Q: What does r2SCAN with hybrid band edges give for the a-B$_2$Si$_2$O$_7$/GaN insulator-semiconductor interface (remark: a learned potential made the glass)?
A: The hole barrier is 3.14 eV.

Q: What does r2SCAN with hybrid band edges give for the a-Be$_2$La$_2$O$_5$/4H-SiC insulator-semiconductor interface (remark: a learned potential made the glass)?
A: The hole barrier is 2.01 eV.

Task: estimate the r2SCAN with HSE06 band edges result for Pt3Co on amorphous SiO2 (remark: a learned potential made the glass; doubtful).
Answer: hole barrier 4.16 eV

Task: estimate the r2SCAN with hybrid band edges result for the a-Hf$_{0.8}$Ti$_{0.2}$O$_2$/GaN insulator-semiconductor interface (remark: a learned potential made the glass).
Answer: hole barrier 1.18 eV

Q: What does r2SCAN with HSE06 band edges give for a Ba$_3$Co electrode on a-SiO$_2$ (remark: a learned potential made the glass; doubtful)?
A: The hole barrier is 6.30 eV.

Q: What does r2SCAN with HSE06 band edges give for Pt3Hf on amorphous Al2O3 (remark: a learned potential made the glass; doubtful)?
A: The hole barrier is 3.48 eV.

Task: estimate the r2SCAN with HSE06 band edges result for a NbPt electrode on a-ZrO$_2$ (remark: a learned potential made the glass; doubtful).
Answer: hole barrier 3.77 eV

Task: estimate the r2SCAN with HSE06 band edges result for a SrTi electrode on a-HfSiO$_4$ (remark: a learned potential made the glass; doubtful).
Answer: hole barrier 5.20 eV

Q: What does r2SCAN+rVV10 with HSE06 band edges give for monolayer BiOCl on Pt(111) (remark: this method failed a lab check: a barrier's change between two contacts, against spectra)?
A: The hole barrier is 2.98 eV.

Task: estimate the r2SCAN with HSE06 band edges result for a Pt$_3$Be electrode on a-HfSiO$_4$ (remark: a learned potential made the glass; doubtful).
Answer: hole barrier 3.56 eV

Q: What does r2SCAN with HSE06 band edges give for a Pt electrode on a-HfO$_2$ (remark: a learned potential made the glass; doubtful)?
A: The hole barrier is 2.77 eV.
In experiments on Pt on HfO2, the Schottky barrier for holes is 2.8 eV (film, 298 K, insulator valence band top to Pt Fermi level, XPS valence band spectra).

Q: What does r2SCAN+rVV10 with HSE06 band edges give for monolayer PbI2 on Tl(0001) (remark: this method failed a lab check: a barrier's change between two contacts, against spectra)?
A: The hole barrier is 3.01 eV.